First-principles data

| Formula | System | Theory | First reactant's Hirshfeld charge on ruthenium [e] | Reacting O-H bond distance in reactant 2 [Å] | O–H Mayer bond order in the second reactant (reacting bond) | O Hirshfeld charge (reactant 2) [e] |
|---|---|---|---|---|---|---|
| gas-phase Ru(cod)(CO)2 + CH3OH oxidative addition yielding RuH(CH3O)(cod)(CO)2 | cod: 1,5-cyclooctadiene | ωB97X-D3(BJ) | 0.24 | 0.96 | 0.98 | -0.26 |